| compound | symmetry | case | experimental value | functional | remark | result |
|---|---|---|---|---|---|---|
| Al4AsTe3 | I4/mmm | - | - | HSE | - | density of states within about 0.2 eV of the Fermi level 0.288 states/eV per atom |
| WZ AlAs | - | - | AlAs (phase not stated): smallest direct gap = 3.13 eV (4 K) | r²SCAN | - | theoretical smallest direct gap 2.291 eV |
| triclinic ordered Ta₀.₅Nb₀.₅WMo₄ | P1̄, triclinic | under biaxial strain of -1.2% in the (100) plane | - | r2SCAN+SOC | - | theoretical band gap 0.00 eV |
| monoclinic ordered Hf₀.₅Ti₀.₅SeTe | P2/m, monoclinic | - | - | optB88-vdW | without LO-TO splitting | top optical phonon 232 cm⁻¹ |